Simulation summary

Q: What does HSE06 on r²SCAN geometries give for an O atom (bonded to 2 In and 2 Zn; 3.78 Å from the defect) at an O vacancy holding one H (charge -1; as H on metal; the missing O was bonded to 2 In, 1 Ga and 1 Zn; nearest metals Zn at 2.1 Å, Ga at 2.2 Å, In at 2.6 Å, Ga at 3.2 Å and In at 3.2 Å) in low-density amorphous structure of InGaZnO4 at 4.75 grams per cubic centimetre (remark: such values missed their lab check; a learned potential made the glass; it may ionize in a larger cell; metals trap two of the electrons, and in HSE06 such forms are almost never as stable as charge +1; includes a lasting rearrangement of the glass)?
A: The electric quadrupole coupling constant C_Q of the O-17 nucleus is 3.44 MHz.